Q: What does v2-sregTM give for Ti2Ag [#69]?
A: The average DOS within approximately ±0.4 eV of the Fermi level is 0.769 states/eV per atom.